Computed values

Within r2SCAN+rVV10, adsorbed MoF6 on a hydroxylated wurtzite ZnO(10-10) slab with 3.0 terminal OH, 3.0 bridging OH and 3.0 H2O per square nanometre (coverage 0.75 per nm², intact) (remark: at best metastable, as a reacted form is lower in r2SCAN+rVV10; a bond of the surface opens) is found to have a shortest interfacial F-Zn bond, adsorbate F to substrate Zn of 2.13 Å, a shortest interfacial Mo-O bond, adsorbate Mo to substrate O of 1.75 Å, a d_min(H···F) for O-H···F hydrogen bonds donated by the surface of 1.54 Å and a maximum change in Mo–F bond length upon adsorption of 0.308 Å.